{"formula": "Sr3V2O8(10-11) surface", "sg": "R-3m, rhombohedral", "xc": "band alignment (HSE06, as a correction to r²SCAN)", "remark": "about 1.9 eV more on a face of like energy; the crystal distorts in a learned potential", "E_v(GaN) − E_v at the HSE06 level [eV]": -0.40}
{"formula": "La2GaN3(010) surface", "sg": "C2/c, monoclinic", "case": "against: GaN", "xc": "band alignment (HSE06, as a correction to r²SCAN+rVV10)", "remark": "about 1.5 eV more on a face of like energy", "E_v(GaN) − E_v at the HSE06 level [eV]": -3.66, "HSE06 limiting barrier height for carriers from GaN [eV]": -3.66}
{"formula": "orthorhombic SrHfO3(001) surface", "sg": "Pnma, orthorhombic", "case": "against: GaN", "xc": "band alignment (HSE06, as a correction to r²SCAN)", "remark": "from the mean of two faces 1.7 eV apart; about 1.9 eV more on a face of like energy", "E_v(GaN) − E_v at the HSE06 level [eV]": -0.50}
{"formula": "calcium ferrite-type CaAl2O4(101) surface", "case": "against: GaN", "xc": "band alignment (HSE06, as a correction to r²SCAN)", "remark": "about 3.9 eV less on a face of like energy", "E_v(GaN) − E_v at the HSE06 level [eV]": 2.16}